With DFT-r2SCAN, we obtain for Si: silicon with 3 B added and 4 Si removed, in charge state −1, structure 51e3ad an energy relative to the initial configuration of -0.31 eV.